Simulation summary

At the r²SCAN+rVV10//rev-vdW-DF2 level, SiHCl3* scission to SiHCl2* + Cl* on Si-terminated CoSi2 (111) precovered by 4.0 C5H5 (Cp) nm⁻² (1.49 nm² of surface per periodic cell) (remark: the same calculation in rev-vdW-DF2 missed its lab check on clean surfaces' barriers; the layer has a lower arrangement that the search missed; the barrier may be too low, as DFT didn't follow the whole path) shows a reaction barrier measured from the adsorbed reactant of 1.92 eV and an apparent activation barrier, referenced to the gas-phase reactant of 1.46 eV.